First-principles data

* RuSnPb (#46): LDA (remark: doubtful: it includes the strain energy of another functional's geometry) energy of mixing from RuSn2 and RuPb2 in the I4/mcm structure 15.85 meV/atom